Computed values

## amorphous SiO2 with 4.1 OH per nm², Si atom (in SiH2; bonded to 2 H, and to O and Si of the surface) of reacted SiH2 (inserted into a surface Si-O bond), coverage 0.69 per nm²
r2SCAN ΔSCF on r2SCAN+rVV10 geometries results
remark: its lab check passed, but had no case like this; one small patch, and a learned potential made the glass; the surface is metastable, as it has a lower form; other products may be lower
Si 2p3/2 binding energy (referenced to the vacuum level of the adsorbate-free surface, calibrated to one measured line): 107.07 eV
XPS chemical shift of Si 2p3/2 from the substrate component: -1.79 eV
initial-state part of BE(Si 2p3/2) − BE(substrate Si 2p3/2): -1.33 eV
final-state contribution to the Si 2p3/2 core-level shift relative to the substrate peak: -0.46 eV

## (0001) face of ruthenium with 25% of its hcp hollows filled by oxygen in a 2×2 superstructure, Si atom (in Cl2Si; bonded to 2 Cl, and to O and Ru of the surface) of reacted SiHCl3 (split into Cl2Si (on O and Ru), H (on Ru) and Cl (on Ru)), areal coverage of 0.99 per square nanometer
r2SCAN ΔSCF on r2SCAN+rVV10 geometries results
remark: its lab check passed, but had no case like this; other products may be lower
silicon 2p3/2 electron binding energy below the Fermi level after calibration against a single experimental peak: 100.65 eV

## clean Si(100)-p(2×2) with buckled dimers, Si atom (in CH3Cl2Si; bonded to C and 2 Cl, and to Si of the surface) of reacted SiMeCl3 (split into CH3Cl2Si (on Si) and Cl (on Si)), areal coverage of 0.85 per square nanometer
PBEsol ΔSCF on r2SCAN+rVV10 geometries results
remark: its lab check passed, but had no case like this; other products may be lower
Si 2p3/2 binding energy (referenced to the vacuum level of the adsorbate-free surface, calibrated to one measured line): 106.51 eV
XPS chemical shift of Si 2p3/2 from the substrate component: 2.17 eV

## clean β-Si3N4(0001) surface, surface Si atom (bonded to 3 N, and to Cl of the adsorbate; 0.3 Å below the adsorbate-free surface's top heavy atom; Si-N 1.69 to 1.75 Å, Si-adsorbate Cl 2.17 Å) beside intact adsorbed AlCl3, areal coverage of 0.67 per square nanometer
HSE06 ΔSCF on r2SCAN+rVV10 geometries results
remark: its lab check passed, but had no case like this; the surface is metastable, as it has a lower form; at best metastable, as a reacted form is lower
Si 2p3/2 binding energy (referenced to the vacuum level of the adsorbate-free surface, calibrated to one measured line): 108.19 eV
XPS chemical shift of Si 2p3/2 from the substrate component: 1.37 eV